Compound, Space group, Case, Theory, Remark, Mean electron mass [electron masses]
indium(II) telluride (InTe), -, "freestanding sheet, +2% equibiaxial in-plane strain", PBEsol, -, 0.13
KLaSn2O6, I-42m, -2.25% biaxial strain in the (001) plane, PBE+D3, -, 0.33
AlGaB2N4, No. 38, -, PW91, -, 0.48
GaScAlN3, No. 44, -, LDA, -, 0.48
chalcopyrite MgSiN2, I-42d, -, revPBE, doubtful: the differences between the cells may be largely numerical noise or rounding, 0.43
sodium indate (NaInO2), No. 166, (0001)-plane biaxial strain: +1.6%, PBE, -, 0.26
WMoS3Se, No. 8, "+1.5% (100) biaxial strain, out-of-plane dimension fixed", PBE, -, 0.55
InGa2AlO6, No. 146, (0001)-plane biaxial strain: +0.5%, PBE, -, 0.23
titanic chloride (TiCl4), No. 13, -, PBE+D3(BJ), doubtful, 3.78
HfZr3O8, No. 25, -, GLLB-SC, -, 1.07
Bi4S3Te3, -, freestanding sheet, PBEsol, -, 0.11
erniggliite (Tl2As2SnS6), -, "+2.4% (0001) biaxial strain, out-of-plane dimension fixed", LDA, -, 0.53
Li6S2HI, No. 5, (001)-plane biaxial strain: +1.5%, PBEsol+D3, -, 0.43
Ba4GaTaO8, No. 12, +3.6% [100] uniaxial strain, PBEsol, doubtful, 1.72
o-hafnium dioxide, No. 29, (001)-plane biaxial strain: -1.2%, PBEsol, -, 2.03
SrAl2TiO6, P4/mmm, -, PBE, -, 0.89